{"compound": "uncovered (0001) face of cobalt", "system": "surface Co atom (bonded to 9 Co, and to In of the adsorbate; level with the adsorbate-free surface's top heavy atom; one of 2 alike) beside the adsorbed product of the step InMe3 → InMe2* + Me*, coverage = 1.19/nm2", "method": "PBEsol ΔSCF on r2SCAN+rVV10 geometries", "remark": "its lab check passed, but had no case like this; its calibration, in a metal, may not carry over; the product may have lower forms; about the mean of a spin-split line", "Co 2p3/2 core-level binding energy relative to EF (calibrated against one experimental peak) [eV]": 778.23}